* Mg-Hf co-doped wurtzite GaN with 8.33% Mg and 8.33% Hf on the cation sites, zero pressure, one Ga40Mg4Hf4N48 SQS: HSE06 (remark: not checked against measurements) longitudinal sound speed along c at open circuit 7.31 km/s
* HfO2 (polar orthorhombic Pca2₁) doped with In on 6.25% of the cation sublattice and charge-balanced by vacancies on 1.56% of O sites, zero pressure, one Hf30In2O63 SQS: r²SCAN (remark: not checked against measurements) lattice constant a 5.248 Å, lattice constant b 5.040 Å, lattice constant c 5.077 Å
* amorphous Si3N4 surface with 4.3 NH2 nm⁻² and 4.3 NH nm⁻², RuO4 adsorbed on a full inhibitor layer of butyltrihydroxysilane (bound by Si(nBu)(OH)3 + NH2* → SiC4H11O3* + NH3; 3.4 per nm²), less one molecule per cell,, supercell area of 1.16 nm²: transition-state theory on rev-vdW-DF2//r²SCAN+rVV10 (remark: not checked against measurements; one patch of a glass that a learned potential made; the reference layer relaxed to a lower form; the slab has a lower form; with estimated vibrations) Arrhenius activation energy of molecular desorption (250 °C) 0.63 eV, log10 of the rate constant of molecular desorption in s⁻¹ (150 °C) 7.8, log10 of the rate constant of molecular desorption in s⁻¹ (250 °C) 9.3, log10 of the rate constant of molecular desorption in s⁻¹ (350 °C) 10.3
* clean (100)-oriented TiN surface, reaction hexyne → C6H9* + H* (by C-H scission, on the surface's metal atoms; hexyne = 3-hexyne), supercell area of 1.16 nm²: rev-vdW-DF2//r²SCAN+rVV10 (remark: not checked against measurements) reaction energy (from the separated reactants to the adsorbed products, with the surface annealed) -0.46 eV
* bare Rh(111), C atom (bonded to H, O and 2 C) of intact adsorbed iPrOH, coverage 1.01 per nm²: RPBE ΔSCF on r²SCAN+rVV10 geometries (remark: not checked against measurements) core-level C 1s binding-energy shift (relative to C bonded to H, O and 2 C in gaseous iPrOH, after adding the adsorbate-free surface's work function) -1.08 eV
* amorphous In-Ga-Zn oxide (In:Ga:Zn = 1:4:1), O atom (of a hydroxyl; neighbours Ga at 1.86 Å (which has 4 O), Ga at 1.96 Å (5 O); H at 0.989 Å; 0.99 Å from the defect) at interstitial H (charge -1; as a hydroxyl; nearest metals Ga at 2.4 Å, Ga at 2.4 Å, Ga at 2.4 Å, Ga at 2.5 Å and Ga at 2.8 Å): r²SCAN (remark: not checked against measurements; a learned potential made the glass; it may ionize in a larger cell; metals trap two of the electrons, and in HSE06 such forms are almost never as stable as charge +1; without the cell's charged background, about 0.2 eV higher per unit of positive charge; with the core hole its sign may differ) initial-state O 1s binding-energy shift (relative to its element's mean in the defect-free film) 0.85 eV, initial-state O 1s binding-energy shift (relative to the same atom without the defect) 0.73 eV
* baddeleyite (ZrO2), Si atom occupying a Zr lattice site (Si_Zr), charge -1, spin 1/2, about C1 symmetry, nucleus: O with 3 Zr at 2.08 to 2.18 Å, 2.69 Å from the atom with the most spin: DD-PBE0 on HSE06 geometries isotropic ¹⁷O hyperfine coupling a -25.0 MHz, axial ¹⁷O hyperfine coupling b (A∥ = a + 2b) -3.45 MHz, quadrupole coupling eQVzz/h of ¹⁷O 0.86 MHz, net spin on the atom (in its Voronoi cell) 0.038 electrons
* 2H-WS2 (P63/mmc) with Ta on 4.17% of the W sites (7.7×10²⁰ cm⁻³), bulk layered crystal, periodic array of neutral dopants, at the undoped r2SCAN+rVV10 lattice, no spin-orbit coupling: HSE06 on r²SCAN+rVV10 geometries (remark: not checked against measurements) Fermi level below the valence band edge 0.443 eV, Fermi level below the conduction band edge 1.932 eV
* Si(110) slab with H atoms on the remaining surface sites, gain peak (mostly the symmetric Si-H stretch of SiH2 bonded to Cl and Si) in the infrared difference spectrum (after less before, reacting groups only, field normal to the surface, 20 cm-1 line width) of the step SiH2Cl2(g) → SiH2Cl* + Cl* (at two bonded surface atoms (bare Si and bare Si)), simulation cell of 1.3 nm²: r²SCAN+rVV10 (remark: the product may have lower forms) harmonic wavenumber 2224 cm-1
* RuAl [Pm-3m], B migration by the interstitial mechanism: PBEsol + harmonic transition-state theory on rescaled r²SCAN geometries and vibrations (remark: not checked against measurements) log10 of the diffusivity in m²/s (100 °C) -24.0, log10 of the diffusivity in m²/s (400 °C) -15.8, log10 of the diffusivity in m²/s (800 °C) -12.0, activation energy of diffusion (Arrhenius slope at 400 °C) 1.37 eV, log10 of the diffusion prefactor D0 in m²/s (400 °C) -5.6
* 4H-SiC [P63mc], Cr on Si's site, 4H polytype, charge -1, spin 3/2, on the quasi-cubic site of Si, about Cs symmetry, nucleus: Si with 4 C at 1.85 to 1.89 Å, 3.08 Å from the atom with the most spin, mean of 4 alike: PBEsol on HSE06 geometries (remark: the isotropic part lacks core polarization) isotropic ²⁹Si hyperfine coupling a -18.7 MHz, axial ²⁹Si hyperfine coupling b (A∥ = a + 2b) -0.70 MHz
* yttrium-doped wurtzite GaN (16.7% of cation sites), (0001) layer biaxially strained by -1%, one quasi-random Ga40Y8N48 structure, one polar domain: r²SCAN+rVV10 clamped-ion piezoelectric constant e33 -0.91 C/m², internal-strain part of the piezoelectric constant e33 2.04 C/m², clamped-ion elastic constant C33 401 GPa
* NH3(ads) → NH2(ads) + H(ads) on hexagonal MoSi2(10-11) (Si termination): rev-vdW-DF2 (remark: not checked against measurements) reaction energy (each species adsorbed separately) -0.74 eV
* dissociative attachment process e + SiHI → H⁻ + SiI in the gas phase: B2GP-PLYP-D3(BJ)//ωB97X-D3(BJ) (remark: not checked against measurements) thermochemical threshold energy at 0 K 2.44 eV
* CH_ad → Cad + H_ad on Al/Co-terminated CoAl(110): r²SCAN+rVV10//rev-vdW-DF2 (remark: the same calculation in rev-vdW-DF2 missed its lab check; the slab's lower magnetic state isn't used) activation barrier from the adsorbed reactant 0.85 eV
* gas-phase dissociative ionization e⁻ + InH3(PMe3) → InH2(PMe3) + H⁺ + 2 e⁻: r²SCAN-D4//ωB97X-D3(BJ) (remark: not checked against measurements) thermochemical threshold energy at 0 K 16.61 eV
* melt-quenched amorphous InGaZnO4 (quench rate 270 K/ps), O atom (neighbours Ga at 1.84 Å (which has 4 O), Zn at 1.96 Å (4 O), In at 2.15 Å (4 O); 2.68 Å from the defect) at an O vacancy (charge +1; the missing O was bonded to 2 In and 1 Ga; nearest metals In at 1.1 Å, In at 2.4 Å, Ga at 2.9 Å, Ga at 3.3 Å and Zn at 3.7 Å): LAK on r²SCAN geometries (remark: not checked against measurements; a learned potential made the glass; the structure isn't a minimum in HSE06; this form is never the stable one in HSE06) isotropic ¹⁷O hyperfine coupling -79.0 MHz, principal ¹⁷O hyperfine value (smallest in size) -67.0 MHz, principal ¹⁷O hyperfine value (middle in size) -67.0 MHz, principal ¹⁷O hyperfine value (largest in size) -104 MHz
* a (111) superlattice of perovskite SrTiO3 and CaTiO3, 1 and 1 cation planes in turn, stress-free, space group Pmn21, pseudocubic axes a ≤ b ≤ c: PBEsol (remark: not checked against measurements; the cell is polar, so this may be a frozen ferroelectric's response; omits the quantum motion that keeps real SrTiO3 non-polar) ionic polarization from formal charges 10.1 μC/cm²
* InF3(01-12), reaction In* + 3 F* + SiH4(g) → In vacancy + InHF2(g) + SiH3F(g) at a top In atom (originally bonded to 6 F), 1.17 nm² cell: HSE06-D3(BJ)//r²SCAN+rVV10 (remark: r2SCAN+rVV10 missed its lab check on which materials etch) overall reaction energy per atom removed 3.78 eV
* c-Ge (Fd-3m) containing 1.4×10²¹ Bi atoms per cm³ on lattice sites (3.12 at.%), neutral dopants on a regular lattice, r2SCAN cell of the dopant-free crystal, SOC off, L valley used for the CBM: HSE06 on r²SCAN geometries (remark: this method missed its lab check; the band edge that is followed isn't the host's outermost in this method) computed change in the band gap (undoped host with as many electrons in jellium) -0.025 eV
* an antiparallel bilayer of GaS midway between AbbA BaaB and AbbA CbbC stacking, sites lettered from the bottom, anions in capitals: optB86b-vdW (remark: not checked against measurements; sensitive to the choice of valence shells) energy relative to AbbA BaaB stacking 12.86 meV per unit cell, interlayer spacing between the facing atomic planes 3.237 Å
* AlI adsorbed at the Al-terminated γ-TiAl(110) surface: detailed balance with unit sticking on r²SCAN+rVV10//rev-vdW-DF2 (remark: the same calculation in rev-vdW-DF2 missed its lab check on binding energies; the slab's lower magnetic state isn't used) log10 of the desorption rate constant in s⁻¹ (200 °C) -14.6, log10 of the desorption rate constant in s⁻¹ (300 °C) -9.3, log10 of the desorption rate constant in s⁻¹ (400 °C) -5.6
* MeNH2 adsorbed on amorphous Al2O3 with 7.2 OH per nm², coverage 0.90 per nm², intact: RPA+rSE@PBEsol//r²SCAN+rVV10 (remark: not checked against measurements; one small patch, and a learned potential made the glass; the surface is metastable, as it has a lower form) adsorption energy (negative if bound) -1.43 eV
* vacancy-compensated Sb-doped ZrO2 (monoclinic, P21/c) with 12.5% Sb on cation sites and 3.12% vacancies on O sites, zero pressure, one Zr28Sb4O62 SQS: r²SCAN (remark: not checked against measurements) shortest edge of the pseudocubic cell 5.195 Å, middle edge of the pseudocubic cell 5.202 Å, longest edge of the pseudocubic cell 5.419 Å
* the reaction NH2NH* → NHNH* + H* on Ir(111) precovered with 13.6 F per nm², 1.03 nm² cell: optB88-vdW//rev-vdW-DF2 (remark: not checked against measurements) reaction energy (each species adsorbed separately) 0.37 eV
* ZB GaAs, C atom occupying an As lattice site (C_As), charge state -1: PBEsol (partly with r²SCAN force constants) + T-matrix (remark: not checked against measurements; the defect's scattering is probably a little low; a weak resonance can come from the cell's size) resonant phonon-scattering frequency 3.4 THz
* SiI3_ads → SiI2_ads + I_ads on silicon-terminated NbSi2(10-12): harmonic transition-state theory on r²SCAN+rVV10//rev-vdW-DF2 (remark: the same calculation in rev-vdW-DF2 missed its lab check on barriers; the surface itself rearranges) log10 of the backward rate constant in s⁻¹ (300 °C, per site at unit coverages) 4.0
* N on O's site in amorphous In-Ga-Zn oxide (In:Ga:Zn = 5:1:6), charge +1, as N bonded to an O, with O bonded to Zn at 1.99 Å, In at 2.35 Å, and N bonded to Ga at 1.94 Å, In at 2.11 Å, In at 2.24 Å: r²SCAN (remark: a learned potential made the glass) O-N bond length 1.518 Å, highest harmonic wavenumber of the defect's atoms, with the host held 775 cm-1, Bader charge of that O -0.88 e, Bader charge of that N -0.91 e
* InP (F-43m) with a substitutional carbon concentration of 1.2×10²¹ cm⁻³ (6.25% of the phosphorus sublattice), neutral dopant superlattice, r2SCAN+rVV10 cell parameters of the undoped host: r²SCAN (remark: not checked against measurements) change from spin-orbit coupling in the Fermi level's depth in the band (undoped host with as many holes in rigid bands) 0.029 eV
* the reaction Ti(N(CH3)2)Cl* → TiCl* + N(CH3)2* on Si-terminated C54-TiSi2(111): optB88-vdW//rev-vdW-DF2 (remark: this method puts whole depositions too far uphill) reaction energy (each species adsorbed separately) 0.02 eV
* isolated neutral Mg–La diatomic system, lowest potential curve found, separated-atom asymptote set to zero: scalar-relativistic CCSD(T) (remark: not checked against measurements; less sure, as one determinant describes the pair poorly) interaction energy (2.4 Å apart) 1.318 eV
* bare (111) face of platinum, reaction Ru(chd)(CO)3 → C9H7O3Ru* + H* (by C-H scission; Ru(chd)(CO)3 = tricarbonyl(1,3-cyclohexadiene)ruthenium), 1.07 nm² surface unit cell, gas-phase pressure of 10 Pa: transition-state theory on optB88-vdW//r²SCAN+rVV10 (remark: r2SCAN+rVV10 missed its lab check on sticking probabilities; assumes that the H is carried off; its electronic state is in doubt; other bonds change too; the adsorbed molecule has a nearly broken bond; with estimated vibrations) log10 of the net rate per site in s⁻¹, ignoring competing reactions (150 °C) 4.2, log10 of the net rate per site in s⁻¹, ignoring competing reactions (250 °C) 4.1, log10 of the net rate per site in s⁻¹, ignoring competing reactions (350 °C) 4.1, log10 of the net rate per site in s⁻¹, ignoring competing reactions (450 °C) 4.1